Simulation summary

A surface Cu atom (bonded to 9 Cu, and to C of the adsorbate; level with the adsorbate-free surface's top heavy atom; one of 5 alike) beside the adsorbed product of the step CCTBA → CO* + C11H10Co2O5* (CCTBA dissociates at its Co-C bond) on bare Cu(111) (coverage 1.14 per nm²) was studied in r²SCAN ΔSCF on r²SCAN+rVV10 geometries (remark: its lab check passed, but had no case like this; the product may have lower forms), where its core-level Cu 2p3/2 binding energy (from the Fermi level, calibrated to one measured line) equals 933.06 eV, its core-level Cu 2p3/2 binding-energy shift (relative to the substrate's own line) equals 0.26 eV, its initial-state part of the Cu 2p3/2 shift (relative to the substrate's own line) equals 0.29 eV and its final-state (screening) part of the Cu 2p3/2 shift (relative to the substrate's own line) equals -0.03 eV.